DFT results

Task: estimate the r2SCAN result for MgNi2In (10-10) (space group P6_3/mmc) (11.1 Å thick).
Answer: density of states within about 0.2 eV of the Fermi energy 0.689 states/eV per atom

Q: What does r2SCAN+SOC give for Ti3VC2Sb2 (11-20) (space group P3m1) (4.8 Å thick)?
A: The density of states within about 0.2 eV of the Fermi energy is 0.538 states/eV per atom.

Task: estimate the MS-PBEl result for Fe3Pt2Pd (110) (space group P4/mmm) (7.6 Å thick).
Answer: density of states within about 0.2 eV of the Fermi energy 0.864 states/eV per atom, spin polarization near E_F -52.71 % and highest spin moment of any atom 3.262 Bohr magnetons

Task: estimate the PBEsol result for Mg2CdN2 (space group I4/mmm).
Answer: density of states within about 0.2 eV of the Fermi energy 0.223 states/eV per atom, VRH shear modulus G 50.06 GPa, polycrystalline Young's modulus (Hill) 130.2 GPa, elastic constant C11 198.0 GPa, elastic constant C12 42.87 GPa and elastic constant C13 48.13 GPa

Q: What does PBEsol give for a thin (100)-oriented layer of Mg2Zn2Al (about 13 Å thick, orientation given in the ordered crystal's axes, with indium in place of the outermost magnesium)?
A: The density of states within about 0.2 eV of the Fermi energy is 0.414 states/eV per atom.

Task: estimate the PBEsol result for the (001) surface of HfTiN2 (space group I41/amd) (4.4 Å film).
Answer: density of states within about 0.2 eV of the Fermi energy 0.525 states/eV per atom

Q: What does LDA give for PdAgZn2 (110) (space group Fm-3m) (10.8 Å thick)?
A: The density of states within about 0.2 eV of the Fermi energy is 0.344 states/eV per atom.

Task: estimate the PBEsol result for SrMg4 (101) (space group I4/m) (12.8 Å thick).
Answer: density of states within about 0.2 eV of the Fermi energy 0.600 states/eV per atom

Q: What does r2SCAN give for the (11-20) face of vanadium(III) sulfide (V2S3) (space group R-3c) (5.6 Å thick) (remark: doubtful: a missing or small moment may come from starting with too little spin, or none)?
A: The density of states within about 0.2 eV of the Fermi energy is 0.805 states/eV per atom.

Q: What does HSE06 give for Hf2Zr2NbN5 (110) (space group I4mm) (9.0 Å thick)?
A: The density of states within about 0.2 eV of the Fermi energy is 0.189 states/eV per atom.

Task: estimate the r2SCAN result for a (100) film of ZrCoPt2 (about 8 Å thick ({110} on the underlying tetragonal axes), with Fe for the outermost Co).
Answer: density of states within about 0.2 eV of the Fermi energy 0.677 states/eV per atom, spin polarization near E_F -16.24 % and highest spin moment of any atom 3.481 Bohr magnetons

Task: estimate the r2SCAN result for La3Zn2 (space group I4/mmm).
Answer: density of states within about 0.2 eV of the Fermi energy 0.979 states/eV per atom